Simulation summary

DFT-r2SCAN gives PdCuSi [P4/nmm] a lightness in the CIE L*a*b* color space of 78, a CIELAB red-green coordinate a* of 7, a colour coordinate b* of 4 and a CIELAB chroma C* of 8.
r2SCAN shifted to the HSE06 gap predicts that monoclinic Cl$_{6}$Li$_{5}$Na [#12] has a n(0) of 1.68, a high-frequency dielectric constant ε$_{∞}$ of 2.84, a real part of the complex refractive index at 589 nm of 1.70, a long-wavelength refractive-index anisotropy of 0.000, a double refraction for 589 nm light of 0.000 and a reciprocal dispersive power of 51.
r2SCAN+rVV10 predicts that CeRb<sub>2</sub>Cl<sub>6</sub> [P-3m1] has a computed smallest direct band-gap energy E$_{g}$,dir of 1.79 eV.
r2SCAN+rVV10 predicts that Cs6RaI8 [R-3] has a principal component of the electric field gradient at the cesium site of -2.21 ×10²¹ V/m², a η of the EFG at Cs of 0.83, a magnitude of e²qQ/h at the Cs site of 0.183 MHz, a highest Cs NQR frequency of 0.036 MHz, a principal component of the electric field gradient at the radium site of 1.02 ×10²¹ V/m² and a η of the EFG at Ra of 0.00.